Relaxed structures from a DFT study of interstitial C at the Si core of the basal 90° Shockley partial in SiC (P63mc)

They can include metastable forms and reference structures, such as a clean host or a free molecule. Learned potentials proposed many of the starting structures, and made any amorphous part.

The defect in the dipole's cell (C449Si448), relaxed in r2SCAN:
897
Lattice="19.5304 -20.1947 -1.4829 17.7455 20.1947 1.5496 0 0 12.3107" pbc="T T T"
C 7.012 -2.98 -0.084
Si 5.334 -2.254 -0.102
C 19.106 -17.969 -0.027
Si 20.904 -17.345 -0.03
C 20.986 -15.45 -0.007
C 15.694 -15.415 -0.005
Si 17.468 -14.796 -0.002
Si 22.778 -14.827 -0.002
C 17.502 -12.904 0.016
C 22.816 -12.921 0.023
Si 15.739 -12.273 0.017
Si 21.044 -12.285 0.022
Si 26.39 -12.315 0.045
C 10.429 -10.417 0.025
C 15.737 -10.395 0.034
C 21.053 -10.39 0.039
Si 13.963 -9.778 0.034
Si 19.274 -9.758 0.04
Si 24.62 -9.747 0.048
C 8.648 -7.952 0.005
Si 10.42 -7.357 0.037
C 31.807 -5.314 0.04
Si 6.935 -4.853 -0.033
Si 28.177 -4.572 0.043
C 33.72 -2.804 0.009
C 28.141 -2.603 -0.003
Si 31.934 -2.149 0.02
C 26.399 -10.397 0.051
C 13.941 -7.9 0.051
C 19.251 -7.862 0.058
C 24.615 -7.831 0.06
C 29.972 -7.827 0.054
Si 15.697 -7.258 0.059
Si 21.023 -7.229 0.062
Si 26.399 -7.177 0.063
C 10.412 -5.508 0.061
C 15.644 -5.374 0.082
C 20.968 -5.338 0.08
C 26.381 -5.256 0.072
Si 12.139 -4.819 0.083
Si 17.392 -4.727 0.085
Si 22.738 -4.692 0.085
C 12.084 -2.934 0.129
C 17.277 -2.834 0.106
C 22.619 -2.797 0.107
Si 15.481 -2.219 0.118
Si 20.791 -2.185 0.104
Si 26.203 -2.074 0.094
C 15.254 -0.334 0.145
C 20.566 -0.302 0.119
Si 18.763 0.323 0.117
Si 23.982 0.372 0.128
Si 10.32 -2.408 0.155
C 25.726 -0.225 0.172
Si 13.426 0.278 0.194
C 9.897 -0.575 0.451
C 8.31 -0.559 1.1
C 29.629 -0.171 1.208
C 4.438 -2.876 1.449
Si 7.89 -2.392 1.441
C 2.933 -0.318 1.416
Si 4.761 0.292 1.367
C 4.94 2.183 1.431
Si 6.779 2.767 1.438
Si 18.252 -17.33 1.515
C 23.659 -15.471 1.533
C 18.332 -15.439 1.533
Si 14.841 -14.768 1.538
Si 20.114 -14.81 1.536
Si 7.767 -7.351 1.537
C 7.78 -5.495 1.521
Si 2.714 -2.214 1.454
Si 34.665 -2.186 1.537
Si 29.074 -2.002 1.549
C 34.884 -0.291 1.503
Si 36.687 0.333 1.509
Si 31.403 0.436 1.479
C 31.591 2.308 1.523
Si 33.37 2.896 1.527
Si 28.157 2.984 1.526
C 6.821 4.676 1.494
Si 29.946 5.446 1.547
Si 10.43 10.438 1.545
C 15.8 12.31 1.535
C 21.1 12.283 1.535
Si 17.584 12.932 1.531
Si 22.871 12.887 1.535
Si 12.24 12.978 1.535
C 17.644 14.825 1.511
C 22.909 14.763 1.512
Si 14.091 15.49 1.514
Si 19.435 15.452 1.504
C 19.554 17.349 1.474
Si 17.81 17.995 1.478
C 14.859 -12.889 1.555
C 20.153 -12.912 1.557
C 25.489 -12.946 1.577
Si 13.092 -12.27 1.555
Si 18.386 -12.28 1.559
Si 23.714 -12.295 1.567
C 13.088 -10.405 1.569
C 18.39 -10.392 1.576
C 23.726 -10.39 1.582
Si 11.313 -9.806 1.566
Si 16.615 -9.763 1.577
Si 21.944 -9.753 1.582
Si 27.291 -9.748 1.593
C 11.302 -7.945 1.576
C 16.588 -7.874 1.595
C 21.929 -7.849 1.598
C 27.295 -7.822 1.599
Si 13.054 -7.297 1.592
Si 18.353 -7.241 1.6
Si 23.708 -7.208 1.602
Si 29.079 -7.172 1.592
C 13.019 -5.424 1.617
C 18.295 -5.354 1.619
C 23.668 -5.308 1.619
C 29.089 -5.244 1.585
Si 9.542 -4.918 1.601
Si 14.752 -4.752 1.625
Si 20.054 -4.713 1.623
Si 25.451 -4.643 1.623
Si 30.914 -4.648 1.579
C 19.933 -2.82 1.642
C 30.962 -2.754 1.561
C 25.358 -2.739 1.649
Si 18.124 -2.201 1.646
Si 23.489 -2.153 1.649
C 10.51 2.084 1.647
C 15.936 2.202 1.644
C 21.243 2.23 1.631
C 26.425 2.362 1.606
Si 12.303 2.769 1.644
Si 17.698 2.838 1.631
Si 22.98 2.879 1.626
C 12.237 4.672 1.602
C 17.613 4.726 1.605
C 22.919 4.763 1.6
C 28.18 4.843 1.552
Si 8.627 5.287 1.56
Si 14.02 5.331 1.6
Si 19.377 5.366 1.599
Si 24.662 5.43 1.589
C 8.636 7.218 1.555
C 13.992 7.239 1.577
C 19.339 7.258 1.579
C 24.642 7.3 1.575
C 29.953 7.316 1.564
Si 12.204 7.864 1.569
Si 17.558 7.88 1.575
Si 22.868 7.894 1.575
Si 28.179 7.921 1.565
C 12.206 9.777 1.552
C 17.55 9.771 1.557
C 22.856 9.766 1.56
Si 15.776 10.408 1.552
Si 21.088 10.397 1.555
Si 26.397 10.38 1.565
C 9.558 -3.088 1.665
C 14.651 -2.859 1.655
Si 12.867 -2.26 1.678
C 17.917 -0.316 1.659
C 23.207 -0.275 1.687
Si 16.104 0.309 1.675
Si 21.41 0.338 1.663
Si 26.53 0.495 1.667
C 12.576 -0.378 1.76
C 28.163 -0.23 1.829
Si 10.705 0.185 1.89
Si 7.493 0.207 2.748
C 5.621 -0.36 2.877
Si 20.906 -17.345 3.048
Si 6.935 -4.853 3.045
C 7.012 -2.98 2.993
Si 5.334 -2.254 2.975
C 32.251 -0.257 3.003
Si 2.076 0.321 2.964
Si 34.05 0.35 3.037
C 7.686 2.104 2.968
C 2.243 2.213 2.986
Si 4.058 2.826 2.979
Si 5.932 5.332 3.034
C 20.289 14.807 3.047
Si 22.07 15.422 3.042
Si 16.777 15.466 3.046
C 16.893 17.364 3.022
C 19.109 -17.969 3.052
C 20.987 -15.45 3.071
C 15.695 -15.42 3.073
Si 17.469 -14.798 3.076
Si 22.779 -14.826 3.076
C 17.502 -12.905 3.094
C 22.816 -12.921 3.101
Si 15.739 -12.272 3.097
Si 21.044 -12.285 3.1
Si 26.39 -12.315 3.123
C 10.428 -10.415 3.102
C 15.737 -10.394 3.112
C 21.053 -10.39 3.117
C 26.399 -10.398 3.129
Si 13.963 -9.778 3.112
Si 19.274 -9.758 3.118
Si 24.619 -9.749 3.125
C 8.648 -7.952 3.082
C 13.941 -7.9 3.128
C 19.251 -7.862 3.136
C 24.614 -7.833 3.138
C 29.974 -7.83 3.132
Si 10.42 -7.357 3.115
Si 15.696 -7.258 3.137
Si 21.023 -7.229 3.14
Si 26.398 -7.182 3.141
C 10.412 -5.508 3.138
C 31.813 -5.323 3.113
Si 28.188 -4.608 3.141
C 33.734 -2.81 3.083
C 28.174 -2.686 3.143
Si 31.957 -2.158 3.062
Si 29.013 0.607 3.107
C 34.212 2.243 3.061
C 29.022 2.415 3.083
Si 9.545 2.692 3.138
Si 25.572 2.961 3.149
Si 30.794 2.969 3.074
C 9.528 4.626 3.117
C 14.935 4.71 3.144
C 20.274 4.738 3.142
C 25.548 4.825 3.125
C 30.817 4.829 3.088
Si 11.32 5.296 3.131
Si 16.708 5.354 3.139
Si 22.029 5.382 3.136
Si 27.3 5.463 3.093
C 11.311 7.219 3.11
C 16.671 7.252 3.117
C 21.995 7.268 3.117
C 27.295 7.324 3.101
Si 9.531 7.865 3.095
Si 14.884 7.873 3.113
Si 20.219 7.884 3.114
Si 25.519 7.912 3.11
C 9.537 9.787 3.084
C 14.882 9.772 3.094
C 20.207 9.768 3.097
C 25.511 9.772 3.104
Si 13.105 10.416 3.088
Si 18.438 10.404 3.092
Si 23.737 10.386 3.097
C 13.127 12.327 3.074
C 18.458 12.3 3.072
C 23.739 12.259 3.079
Si 14.919 12.946 3.07
Si 20.234 12.918 3.069
C 14.974 14.843 3.052
C 15.644 -5.375 3.159
C 20.969 -5.338 3.157
C 26.383 -5.267 3.154
Si 12.139 -4.819 3.16
Si 17.392 -4.727 3.162
Si 22.739 -4.691 3.162
C 12.083 -2.934 3.207
C 17.276 -2.835 3.183
C 22.622 -2.797 3.184
Si 10.32 -2.408 3.232
Si 15.48 -2.219 3.196
Si 20.793 -2.187 3.182
Si 26.259 -2.075 3.187
C 15.253 -0.334 3.223
C 20.573 -0.303 3.2
Si 18.767 0.323 3.195
Si 24.06 0.375 3.229
C 13.244 2.17 3.196
C 18.603 2.215 3.173
C 23.866 2.263 3.168
Si 15.018 2.818 3.178
Si 20.354 2.852 3.167
C 25.884 -0.195 3.283
Si 13.426 0.278 3.271
C 9.897 -0.574 3.529
C 8.309 -0.559 4.178
Si 4.761 0.292 4.445
C 4.438 -2.876 4.527
Si 7.89 -2.392 4.519
Si 2.714 -2.214 4.532
C 2.933 -0.318 4.494
C 29.761 -0.236 4.503
C 4.94 2.183 4.509
Si 6.779 2.767 4.516
C 18.01 19.892 4.529
Si 18.255 -17.331 4.595
C 23.659 -15.471 4.611
C 18.333 -15.439 4.612
Si 14.837 -14.774 4.615
Si 20.115 -14.81 4.614
C 14.858 -12.892 4.632
C 20.153 -12.912 4.635
Si 13.093 -12.268 4.634
Si 18.386 -12.281 4.637
Si 23.714 -12.295 4.645
C 13.088 -10.404 4.648
Si 11.313 -9.806 4.644
Si 7.766 -7.35 4.615
C 7.779 -5.495 4.598
C 31.018 -2.776 4.632
Si 34.672 -2.187 4.614
Si 29.23 -2.101 4.607
C 34.889 -0.291 4.583
Si 36.691 0.333 4.588
Si 31.507 0.381 4.568
C 31.606 2.277 4.602
Si 33.378 2.888 4.607
Si 28.161 3.043 4.636
C 6.821 4.676 4.572
C 28.18 4.881 4.629
Si 8.627 5.287 4.638
Si 29.951 5.46 4.63
C 8.637 7.218 4.633
C 29.955 7.325 4.643
Si 12.204 7.864 4.647
Si 28.179 7.923 4.642
C 12.207 9.776 4.63
C 17.55 9.771 4.634
C 22.856 9.766 4.638
Si 10.43 10.436 4.622
Si 15.776 10.408 4.629
Si 21.088 10.397 4.632
Si 26.397 10.381 4.642
C 15.8 12.31 4.611
C 21.1 12.283 4.612
Si 17.584 12.932 4.608
Si 22.871 12.887 4.612
Si 12.242 12.972 4.61
C 17.644 14.825 4.587
C 22.909 14.763 4.589
Si 14.097 15.485 4.589
Si 19.435 15.452 4.581
C 19.555 17.349 4.55
Si 17.811 17.995 4.554
C 25.489 -12.946 4.655
C 18.389 -10.393 4.654
C 23.726 -10.39 4.66
Si 16.615 -9.763 4.655
Si 21.944 -9.754 4.66
Si 27.292 -9.75 4.672
C 11.302 -7.945 4.654
C 16.588 -7.874 4.673
C 21.929 -7.85 4.676
C 27.297 -7.824 4.678
Si 13.054 -7.297 4.669
Si 18.352 -7.242 4.677
Si 23.708 -7.208 4.679
Si 29.085 -7.184 4.676
C 13.019 -5.424 4.695
C 18.295 -5.355 4.697
C 23.667 -5.308 4.696
C 29.104 -5.264 4.674
Si 9.542 -4.918 4.679
Si 14.752 -4.752 4.703
Si 20.054 -4.713 4.7
Si 30.934 -4.677 4.654
Si 25.449 -4.643 4.696
C 9.557 -3.088 4.743
C 14.65 -2.86 4.733
C 19.933 -2.821 4.718
C 25.357 -2.738 4.722
Si 18.124 -2.202 4.722
Si 23.494 -2.158 4.724
C 17.917 -0.316 4.735
Si 21.425 0.339 4.735
C 10.509 2.084 4.724
C 15.936 2.202 4.721
C 21.25 2.23 4.708
C 26.434 2.4 4.7
Si 12.303 2.769 4.722
Si 17.699 2.838 4.708
Si 22.987 2.877 4.704
C 12.237 4.672 4.679
C 17.613 4.726 4.682
C 22.921 4.761 4.677
Si 14.02 5.331 4.677
Si 19.377 5.366 4.676
Si 24.664 5.429 4.664
C 13.992 7.239 4.655
C 19.338 7.258 4.656
C 24.643 7.299 4.651
Si 17.558 7.88 4.653
Si 22.868 7.894 4.652
Si 12.867 -2.26 4.755
C 12.575 -0.378 4.837
C 23.237 -0.277 4.76
Si 16.104 0.309 4.752
Si 26.645 0.553 4.881
Si 10.704 0.185 4.967
Si 7.493 0.207 5.825
Si 28.862 0.545 5.918
C 5.62 -0.36 5.955
Si 2.077 0.321 6.043
C 7.686 2.104 6.046
C 19.109 -17.969 6.132
Si 20.906 -17.345 6.127
C 20.987 -15.451 6.149
C 15.692 -15.424 6.15
Si 6.935 -4.853 6.122
C 7.011 -2.98 6.071
Si 5.333 -2.254 6.053
C 32.288 -0.27 6.11
Si 34.069 0.347 6.131
C 2.244 2.213 6.065
C 34.218 2.241 6.144
C 29.013 2.395 6.136
Si 4.058 2.826 6.057
Si 30.776 2.947 6.143
Si 5.932 5.332 6.112
C 18.457 12.3 6.15
Si 14.92 12.943 6.147
Si 20.234 12.918 6.147
C 14.977 14.84 6.13
C 20.289 14.807 6.125
Si 22.07 15.422 6.12
Si 16.779 15.465 6.124
C 16.898 17.363 6.1
Si 17.466 -14.8 6.153
Si 22.779 -14.826 6.154
C 17.501 -12.907 6.172
C 22.816 -12.921 6.179
Si 15.738 -12.274 6.174
Si 21.044 -12.285 6.178
Si 26.39 -12.315 6.201
C 10.429 -10.414 6.18
C 15.737 -10.396 6.19
C 21.053 -10.39 6.195
C 26.399 -10.398 6.207
Si 13.963 -9.777 6.19
Si 19.274 -9.759 6.196
Si 24.62 -9.748 6.203
C 8.648 -7.951 6.16
C 13.941 -7.9 6.206
C 19.25 -7.863 6.213
C 24.616 -7.831 6.216
C 29.977 -7.835 6.215
Si 10.42 -7.357 6.193
Si 15.696 -7.258 6.214
Si 21.023 -7.23 6.217
Si 26.401 -7.179 6.218
C 10.412 -5.508 6.216
C 15.644 -5.375 6.237
C 20.968 -5.338 6.235
C 26.386 -5.257 6.229
C 31.819 -5.323 6.197
Si 12.139 -4.819 6.238
Si 17.391 -4.727 6.24
Si 22.738 -4.692 6.238
Si 28.186 -4.588 6.199
C 33.747 -2.817 6.163
C 28.181 -2.608 6.173
Si 31.983 -2.159 6.156
C 18.603 2.215 6.249
C 23.867 2.262 6.248
Si 9.545 2.692 6.216
Si 20.355 2.852 6.242
Si 25.568 2.973 6.238
C 9.528 4.626 6.195
C 14.935 4.71 6.222
C 20.274 4.738 6.218
C 25.545 4.834 6.206
C 30.815 4.819 6.16
Si 11.321 5.296 6.209
Si 16.708 5.354 6.216
Si 22.029 5.383 6.212
Si 27.297 5.474 6.175
C 11.311 7.219 6.188
C 16.671 7.252 6.195
C 21.995 7.268 6.194
C 27.294 7.331 6.181
Si 9.531 7.864 6.173
Si 14.884 7.872 6.191
Si 20.219 7.884 6.192
Si 25.518 7.914 6.187
C 9.538 9.786 6.162
C 14.883 9.771 6.172
C 20.207 9.768 6.174
C 25.51 9.774 6.182
Si 13.105 10.415 6.167
Si 18.437 10.404 6.17
Si 23.737 10.387 6.174
C 13.127 12.326 6.153
C 23.739 12.259 6.156
C 12.083 -2.934 6.285
C 17.275 -2.835 6.26
C 22.62 -2.798 6.258
Si 10.32 -2.408 6.31
Si 15.48 -2.219 6.273
Si 20.793 -2.188 6.257
Si 26.233 -2.077 6.263
C 15.252 -0.334 6.299
C 20.577 -0.304 6.269
Si 13.425 0.278 6.348
Si 18.768 0.323 6.268
Si 24.059 0.372 6.314
C 13.244 2.17 6.273
Si 15.017 2.818 6.255
C 25.871 -0.212 6.397
C 9.896 -0.574 6.606
C 8.309 -0.559 7.256
C 29.63 -0.197 7.482
Si 4.76 0.292 7.523
C 4.437 -2.876 7.605
Si 7.89 -2.392 7.596
Si 2.714 -2.214 7.611
C 2.932 -0.318 7.574
Si 31.426 0.384 7.61
C 4.94 2.183 7.587
Si 6.779 2.767 7.594
C 6.821 4.676 7.65
C 19.556 17.349 7.629
Si 17.813 17.995 7.633
C 18.012 19.892 7.61
Si 18.248 -17.332 7.672
C 23.659 -15.471 7.689
C 18.33 -15.44 7.689
Si 14.834 -14.776 7.691
Si 20.113 -14.811 7.691
C 14.857 -12.893 7.709
C 20.152 -12.912 7.712
C 25.489 -12.946 7.733
Si 13.092 -12.27 7.711
Si 18.385 -12.282 7.714
Si 23.714 -12.295 7.723
C 13.088 -10.405 7.725
C 18.389 -10.393 7.731
C 23.726 -10.389 7.738
Si 11.313 -9.806 7.723
Si 16.614 -9.764 7.733
Si 21.943 -9.754 7.737
Si 27.292 -9.748 7.749
C 11.302 -7.945 7.732
Si 7.766 -7.35 7.693
Si 13.054 -7.298 7.747
Si 29.082 -7.175 7.749
C 7.779 -5.495 7.676
C 29.095 -5.239 7.741
Si 30.927 -4.663 7.73
C 31.004 -2.76 7.704
Si 34.676 -2.188 7.697
Si 29.212 -2.057 7.675
C 34.899 -0.293 7.672
Si 36.695 0.333 7.672
C 31.591 2.274 7.672
Si 33.367 2.883 7.682
Si 28.163 3.025 7.691
C 28.178 4.872 7.7
Si 8.628 5.287 7.716
Si 24.66 5.434 7.743
Si 29.948 5.453 7.703
C 8.637 7.218 7.711
C 13.992 7.238 7.732
C 19.339 7.258 7.733
C 24.641 7.303 7.729
C 29.954 7.322 7.719
Si 12.205 7.863 7.725
Si 17.558 7.88 7.73
Si 22.867 7.896 7.73
Si 28.179 7.924 7.721
C 12.208 9.775 7.708
C 17.55 9.771 7.712
C 22.855 9.767 7.715
Si 10.431 10.433 7.703
Si 15.776 10.407 7.708
Si 21.088 10.398 7.71
Si 26.396 10.381 7.72
C 15.8 12.309 7.69
C 21.099 12.284 7.69
Si 17.584 12.931 7.686
Si 22.871 12.887 7.69
Si 12.244 12.969 7.692
C 17.645 14.824 7.666
C 22.908 14.764 7.667
Si 14.105 15.48 7.668
Si 19.435 15.452 7.659
C 16.588 -7.875 7.75
C 21.928 -7.85 7.753
C 27.297 -7.82 7.755
Si 18.352 -7.242 7.755
Si 23.707 -7.209 7.757
C 13.019 -5.424 7.773
C 18.294 -5.355 7.774
C 23.665 -5.31 7.772
Si 9.542 -4.918 7.756
Si 14.752 -4.752 7.78
Si 20.053 -4.714 7.777
Si 25.446 -4.645 7.774
C 9.557 -3.088 7.82
C 14.651 -2.859 7.811
C 19.931 -2.821 7.793
C 25.351 -2.744 7.797
Si 12.867 -2.26 7.833
Si 18.123 -2.201 7.798
Si 23.485 -2.158 7.799
C 17.915 -0.316 7.808
C 23.217 -0.278 7.834
Si 16.103 0.309 7.827
Si 21.414 0.339 7.81
C 10.51 2.084 7.802
C 15.936 2.202 7.798
C 21.245 2.23 7.784
C 26.427 2.393 7.778
Si 12.303 2.769 7.8
Si 17.698 2.838 7.785
Si 22.982 2.878 7.781
C 12.237 4.672 7.757
C 17.613 4.726 7.759
C 22.919 4.762 7.754
Si 14.02 5.331 7.755
Si 19.377 5.366 7.753
C 12.576 -0.378 7.915
Si 10.705 0.185 8.045
Si 26.62 0.546 8.002
Si 7.493 0.206 8.903
C 5.621 -0.36 9.033
Si 28.823 0.55 8.968
C 7.012 -2.98 9.149
Si 5.334 -2.254 9.131
Si 2.076 0.321 9.123
C 7.686 2.104 9.123
C 2.244 2.213 9.144
Si 4.058 2.826 9.135
C 19.104 -17.969 9.208
Si 20.903 -17.345 9.204
C 20.985 -15.451 9.226
C 15.689 -15.424 9.227
Si 17.464 -14.8 9.231
Si 22.778 -14.827 9.231
C 17.5 -12.907 9.25
C 8.648 -7.952 9.238
Si 6.935 -4.853 9.2
C 33.736 -2.811 9.239
C 28.165 -2.602 9.241
Si 31.967 -2.152 9.234
C 32.243 -0.263 9.164
Si 34.041 0.349 9.198
C 34.208 2.24 9.219
C 29.005 2.397 9.206
Si 30.766 2.944 9.214
C 30.812 4.817 9.236
Si 5.932 5.332 9.19
Si 27.297 5.469 9.248
C 9.537 9.786 9.241
C 14.883 9.772 9.25
Si 13.106 10.415 9.245
Si 18.437 10.404 9.248
C 13.129 12.326 9.233
C 18.457 12.3 9.228
C 23.739 12.259 9.234
Si 14.921 12.943 9.227
Si 20.234 12.919 9.225
C 14.979 14.839 9.211
C 20.289 14.808 9.203
Si 22.07 15.422 9.198
Si 16.78 15.464 9.203
C 16.9 17.362 9.18
C 22.816 -12.921 9.256
Si 15.737 -12.275 9.251
Si 21.043 -12.286 9.255
Si 26.39 -12.315 9.279
C 10.428 -10.417 9.258
C 15.736 -10.396 9.268
C 21.053 -10.391 9.272
C 26.399 -10.397 9.284
Si 13.963 -9.779 9.268
Si 19.273 -9.759 9.273
Si 24.62 -9.747 9.281
C 13.941 -7.9 9.284
C 19.25 -7.863 9.291
C 24.615 -7.831 9.293
C 29.974 -7.827 9.289
Si 10.42 -7.357 9.27
Si 15.696 -7.258 9.292
Si 21.022 -7.23 9.295
Si 26.399 -7.178 9.296
C 10.412 -5.508 9.294
C 15.644 -5.375 9.315
C 20.966 -5.339 9.312
C 26.382 -5.257 9.305
C 31.813 -5.316 9.272
Si 12.139 -4.819 9.316
Si 17.392 -4.727 9.317
Si 22.736 -4.694 9.315
Si 28.178 -4.577 9.275
C 17.276 -2.834 9.338
C 22.613 -2.8 9.332
Si 20.787 -2.187 9.333
Si 26.216 -2.078 9.342
C 20.561 -0.303 9.341
Si 18.761 0.323 9.344
C 18.6 2.216 9.326
C 23.858 2.262 9.325
Si 9.545 2.692 9.293
Si 15.018 2.818 9.333
Si 20.35 2.853 9.319
Si 25.559 2.975 9.311
C 9.528 4.626 9.273
C 14.935 4.71 9.3
C 20.273 4.739 9.296
C 25.541 4.836 9.282
Si 11.321 5.296 9.287
Si 16.708 5.353 9.294
Si 22.027 5.384 9.29
C 11.311 7.219 9.266
C 16.671 7.252 9.273
C 21.994 7.269 9.271
C 27.294 7.328 9.257
Si 9.531 7.864 9.251
Si 14.885 7.872 9.268
Si 20.218 7.884 9.269
Si 25.518 7.914 9.266
C 20.207 9.768 9.252
C 25.51 9.774 9.26
Si 23.737 10.386 9.252
C 12.084 -2.934 9.362
Si 10.32 -2.408 9.388
Si 15.481 -2.218 9.351
C 15.253 -0.334 9.377
Si 13.426 0.278 9.426
Si 24.025 0.369 9.39
C 13.244 2.17 9.351
C 25.816 -0.223 9.475
C 9.897 -0.574 9.684
C 8.31 -0.559 10.333
C 29.62 -0.198 10.522
Si 4.761 0.292 10.601
Si 18.246 -17.332 10.749
C 4.438 -2.876 10.683
Si 7.89 -2.392 10.674
Si 2.714 -2.214 10.688
C 2.934 -0.319 10.651
C 34.87 -0.29 10.747
Si 36.681 0.333 10.748
Si 31.406 0.385 10.683
C 4.94 2.183 10.665
C 31.584 2.275 10.747
Si 6.779 2.767 10.672
C 6.821 4.676 10.727
C 17.645 14.825 10.746
C 22.909 14.763 10.745
Si 14.099 15.485 10.746
Si 19.435 15.452 10.738
C 19.555 17.349 10.708
Si 17.811 17.995 10.714
C 18.01 19.891 10.693
C 23.658 -15.471 10.766
C 18.329 -15.44 10.766
Si 14.834 -14.774 10.769
Si 20.112 -14.811 10.768
C 14.857 -12.893 10.787
C 20.152 -12.912 10.79
C 25.489 -12.946 10.81
Si 13.091 -12.272 10.788
Si 18.385 -12.281 10.791
Si 23.714 -12.295 10.8
C 13.088 -10.406 10.803
C 18.389 -10.393 10.808
C 23.726 -10.389 10.815
Si 11.313 -9.807 10.8
Si 16.614 -9.763 10.81
Si 21.943 -9.754 10.815
Si 27.292 -9.747 10.827
C 11.302 -7.946 10.809
C 16.588 -7.874 10.828
C 21.927 -7.851 10.831
C 27.295 -7.819 10.832
Si 7.767 -7.351 10.77
Si 13.054 -7.298 10.825
Si 18.352 -7.242 10.832
Si 23.706 -7.21 10.835
Si 29.079 -7.17 10.826
C 7.78 -5.495 10.754
C 23.662 -5.312 10.85
C 29.09 -5.237 10.816
Si 9.542 -4.918 10.834
Si 30.921 -4.658 10.809
C 30.991 -2.756 10.782
Si 34.661 -2.186 10.776
Si 29.199 -2.053 10.75
C 26.418 2.396 10.846
Si 33.36 2.883 10.758
Si 28.153 3.026 10.758
C 12.237 4.672 10.835
C 17.613 4.726 10.837
C 22.917 4.765 10.831
C 28.177 4.871 10.777
Si 8.627 5.287 10.794
Si 14.02 5.331 10.833
Si 19.377 5.366 10.832
Si 24.66 5.433 10.821
Si 29.947 5.452 10.778
C 8.636 7.218 10.788
C 13.992 7.239 10.81
C 19.339 7.258 10.811
C 24.642 7.302 10.808
C 29.954 7.32 10.796
Si 12.204 7.864 10.803
Si 17.558 7.88 10.808
Si 22.867 7.895 10.808
Si 28.179 7.92 10.799
C 12.207 9.777 10.786
C 17.55 9.771 10.79
C 22.856 9.767 10.793
Si 10.43 10.437 10.779
Si 15.776 10.408 10.786
Si 21.088 10.397 10.788
Si 26.397 10.38 10.798
C 15.8 12.31 10.769
C 21.1 12.284 10.768
Si 17.584 12.932 10.765
Si 22.871 12.887 10.768
Si 12.242 12.974 10.769
C 13.019 -5.424 10.85
C 18.295 -5.354 10.852
Si 14.752 -4.752 10.858
Si 20.054 -4.713 10.855
Si 25.441 -4.648 10.852
C 9.558 -3.088 10.898
C 14.651 -2.859 10.888
C 19.933 -2.819 10.873
C 25.334 -2.752 10.87
Si 12.867 -2.26 10.911
Si 18.124 -2.2 10.878
Si 23.473 -2.157 10.874
C 17.916 -0.315 10.889
C 23.171 -0.281 10.9
Si 16.104 0.309 10.907
Si 21.392 0.338 10.883
C 10.51 2.084 10.88
C 15.936 2.202 10.876
C 21.238 2.231 10.861
Si 12.303 2.769 10.877
Si 17.698 2.838 10.863
Si 22.975 2.882 10.857
C 12.577 -0.378 10.993
Si 26.586 0.541 11.046
Si 10.705 0.185 11.123
Si 7.493 0.206 11.981
Si 28.819 0.563 11.985
C 5.622 -0.36 12.111
Si 2.075 0.321 12.198
C 7.686 2.104 12.201
C 2.243 2.213 12.22
Si 4.058 2.826 12.212
C 32.203 -0.253 12.261
Si 34.022 0.351 12.282
C 34.203 2.242 12.297
C 28.999 2.394 12.278
Si 30.763 2.947 12.289
C 30.81 4.818 12.313
Si 5.931 5.332 12.268
Si 27.3 5.458 12.331
C 11.311 7.219 12.343
C 21.995 7.269 12.35
C 27.296 7.32 12.338
Si 9.531 7.865 12.328
Si 14.884 7.873 12.346
Si 20.218 7.884 12.347
Si 25.519 7.91 12.344
C 9.537 9.787 12.317
C 14.882 9.772 12.328
C 20.207 9.768 12.33
C 25.512 9.771 12.338
Si 13.105 10.417 12.323
Si 18.438 10.404 12.325
Si 23.738 10.385 12.33
C 13.126 12.329 12.309
C 18.458 12.3 12.306
C 23.74 12.258 12.312
Si 14.919 12.946 12.305
Si 20.234 12.918 12.303
C 14.974 14.843 12.289
C 20.29 14.807 12.281
Si 22.07 15.422 12.275
Si 16.776 15.466 12.281
C 16.891 17.365 12.258
C 13.244 2.17 12.429
C 18.6 2.216 12.406
C 23.85 2.266 12.398
Si 9.545 2.692 12.371
Si 15.018 2.818 12.411
Si 20.351 2.852 12.399
Si 25.559 2.97 12.385
C 9.528 4.626 12.351
C 14.935 4.71 12.378
C 20.273 4.738 12.375
C 25.542 4.831 12.361
Si 11.32 5.296 12.364
Si 16.708 5.354 12.372
Si 22.028 5.383 12.369
C 16.671 7.252 12.35
C 18.009 19.892 13.764
